Ti₄C₃N (space group Pm3̄m, #221) by r²SCAN => density ρ 5.04 g/cc, energy relative to the most stable decomposition products -2 meV atom⁻¹, cohesive energy (E_coh) 7.05 eV per atom, D(EF) 0.21 per eV per atom
MgBeSi (space group P6₃/mmc, #194) by GGA-PBEsol => volume per atom 15.3 Å^3/atom
BaSrBiTaO₆ (space group P2₁, #4) by HSE => calculated energy band gap 4.93 eV
Na₂CaMgF₆ (space group P2₁/c, #14) by r²SCAN => formation enthalpy -3.58 eV per atom
cadmium orthoborate (space group R3̄c, #167) by r2SCAN+rVV10 => hole effective mass in the heaviest direction 43.96 mₑ, vertical energy spacing from the valence band edge to the next band below 0.01 eV, minimum energy separation to the next conduction band for states near the CBM 2.89 eV, smallest separation ΔE_min to the next band for near-edge hole states 0.00 eV, energy of the lowest opposite-spin conduction state above the conduction band minimum 0.00 eV, depth of the highest opposite-spin valence state below the valence band maximum 0.00 eV
K₂Sn₂BiAs (space group Pmn2₁, #31) by HSE => magnetization M 0.00 μB/atom
Y2Tl2N (space group P-3m1) by r2SCAN+rVV10 => magnetization M 0.00 μB/atom
LiBeSi₂P (space group P3m1, #156) by r²SCAN => density ρ 2.25 g/cc, energy relative to the most stable decomposition products 122 meV atom⁻¹, cohesive energy (E_coh) 3.90 eV per atom
α-titanium silicon carbide by r²SCAN => magnetization M 0.00 μB/atom
BaAgP₃O₉ (space group P2₁2₁2₁, #19) by r2SCAN+rVV10 => maximum Brillouin figure of merit n⁷p²/(ρv) 154 10⁻⁹ m² s/kg, pressure dependence of the mean index of refraction d⟨n⟩/dP 12.55 10⁻³ per GPa, largest stress-optical coefficient 7.04 per TPa, max. AOFM for longitudinal acoustic waves 8.27 10⁻¹⁵ s³/kg
BaAl2Te4 (space group I422) by G0W0@r2SCAN (with r2SCAN's spin-orbit coupling added) => smallest direct bandgap in single-shot GW (G₀W₀) with spin–orbit effects 3.02 eV, calculated energy difference between the lowest direct and fundamental quasiparticle gaps (G₀W₀ including spin–orbit coupling) 0.40 eV
Sr₃RhPt₂ (space group P6₃/mcm, #193) by GGA-PBEsol => formation enthalpy -0.51 eV per atom